BiIn₃Te₆, neutral In vacancy defect (v_In) (5-fold site) in a sheet, supercell of 40 atoms by HSE06 (remark: doubtful: the cells may differ in a second way, such as a distortion that only some of them made, so their differences needn't come from the stated change) -> workfunction 4.18 eV
Sr₃HfNb₂O₉ (P4/mmm), neutral O vacancy defect (v_O) (site 2 of 4), 30-atom supercell, elemental reference states by AM05 (remark: doubtful: it includes the strain energy of another functional's geometry) -> formation energy E_f 6.62 eV
Re2Al (I4/mmm) by rSCAN -> electronic DOS in a window of about ±0.4 eV centered on the Fermi energy 0.424 states/eV per atom
Zr₄Ti₄Cu₃Ag (Cm) by r2SCAN -> calculated energy gap 0.00 eV
HoTl₃ (Pm3̄m), (111) facet, 5.4 Å slab by PBEsol -> magnetization M 0.84 Bohr magnetons per atom
GaAl₃As₂Sb₂ (P3m1), (112̄0) facet, 10.4 Å slab by LAK -> ionization potential 5.16 eV
Lu3Au5 (P-62m) by LDA -> electronic DOS in a window of about ±0.4 eV centered on the Fermi energy 0.517 states/eV per atom
Fe2CoAl (Pmmm), Si substituting for Al, 1 in 8 by PBEsol+DMFT -> max. long-lived d moment (PM state) 2.269 μ_B, largest instantaneous d-shell moment m_inst 2.573 μ_B
Ta₅Ru₆Ni (Immm) by HSE06 (remark: doubtful: it includes the strain energy of another functional's geometry) -> E_f -0.49 eV/atom
Li4BaBi2 (R-3m), (10-11) surface, 12.4 Å film by PET-OMat-S+D3(BJ) (machine-learned potential) -> surface formation energy 0.61 J m⁻²
InSbSTe₂ (Pm), 2D form, 2-layer slab by LDA (remark: doubtful) -> ionization potential 5.51 eV
Pd₈Ag₅Au (C2/m) by r2SCAN -> density ρ 11.83 g/cm3, average nearest-neighbour interatomic distance 2.792 Å, unit cell dimension a 4.904 Å, cell length b 19.78 Å, lattice parameter c 4.905 Å, interaxial angle β in the conventional cell 110.4 degrees
SrCaNH (Imma) by r2SCAN -> E_f -0.85 eV/atom
ordered CdSe₀.₅Te₀.₅ (P4/nmm) by HSE06 -> calculated energy gap 0.00 eV
PtAg₅ (P4/mmm), (110) facet, 8.0 Å slab by rMS-RPBEl (remark: doubtful: it includes the strain energy of another functional's geometry) -> surface formation energy 1.01 J m⁻²
MgCu₈In₃ (P3m1), neutral Cu vacancy defect (v_Cu) (site 1 of 4), 36-atom supercell, elemental reference states by PET-OMAD-S (machine-learned potential) -> formation energy E_f 0.79 eV
TiNb₂TaC₄ (P4/mmm), neutral C vacancy defect (v_C) (next to 4 Nb and 2 Ta), 32-atom supercell, elemental reference states by vdW-DF3-opt1 (remark: doubtful: it includes the strain energy of another functional's geometry) -> formation energy E_f 0.39 eV
Mn₂CoPtNi₂Al₂ (P4̄m2), neutral Al on the Pt site (Al_Pt), supercell of 32 atoms by PBEsol+DMFT -> max. long-lived d moment (PM state) 3.363 μ_B, largest instantaneous d-shell moment m_inst 3.551 μ_B
ordered Ta₇W₀.₅Mo₀.₅ (P4/mmm), neutral W on the Ta site (W_Ta) (site 4 of 5), supercell of 32 atoms by r2SCAN -> electronic DOS in a window of about ±0.4 eV centered on the Fermi energy 1.133 states/eV per atom
Ba₄Zn₂In (R3̄m), (112̄0) facet, 8.6 Å slab by PBEsol -> electronic DOS in a window of about ±0.2 eV centered on the Fermi energy 0.918 states/eV per atom
FeCoNiGa (I4̄m2) by r2SCAN -> electronic DOS in a window of about ±0.4 eV centered on the Fermi energy 0.479 states/eV per atom, spin polarization near the Fermi level -23.71 %, maximum local spin moment 2.923 μ_B
Ta3Nb3B8 (P-1) by PBEsol -> electronic DOS in a window of about ±0.4 eV centered on the Fermi energy 0.284 states/eV per atom, mixing energy relative to Ta₃B₄ and Nb₃B₄ in the Immm structure -3.008 meV/atom
Co₄SnSb₁₂ (Im3̄), Fe replacing Co (Fe_Co), 1 out of 8 by PBEsol -> electronic DOS in a window of about ±0.4 eV centered on the Fermi energy 0.345 states/eV per atom
scheelite-type ScVO4 (I41/a), (101) surface, 13.2 Å film by MACE-MPA-0 (machine-learned potential) -> surface formation energy 0.60 J m⁻²